Calculated properties

According to hybrid DFT (HSE06), AlInSe3 (space group P61) has a calculated E_g^dir of 2.72 eV and a calculated band gap in the presence of spin-orbit coupling of 2.57 eV.
At the hybrid DFT (HSE06) level, tetragonal Ruddlesden-Popper Hf2O7Sr3 shows a calculated E_g^dir of 5.49 eV, a density of 6.89 g/cm3 and a decomposition energy (negative if stable) of 27 meV atom⁻¹.
At the DFT (r2SCAN) level, BaSr2(PO4)2 (space group R-3m) shows a calculated E_g^dir of 6.42 eV.
At the hybrid DFT (HSE06) level, Mg2O4Ti (space group I4/mmm) shows a calculated E_g^dir of 3.56 eV.
According to hybrid DFT (HSE06), CsNdO2 (space group P63/mmc) (remark: 4f levels left out) has a calculated E_g^dir of 4.31 eV and a calculated band gap in the presence of spin-orbit coupling of 4.20 eV.
According to hybrid DFT (HSE06), CaIn2P2 (space group P63/mmc) has a calculated E_g^dir of 1.34 eV and a calculated band gap in the presence of spin-orbit coupling of 1.16 eV.
At the hybrid DFT (HSE06) level, Ga2GeMgN4 (space group I-42m) shows a calculated E_g^dir of 3.45 eV, a density of 5.27 g/cm3 and a decomposition energy (negative if stable) of 26 meV atom⁻¹.
At the DFT (r2SCAN) level, ordered Mg0.5Zn0.5SiAs2 (space group I-4) shows a calculated E_g^dir of 1.49 eV and a calculated band gap in the presence of spin-orbit coupling of 1.44 eV.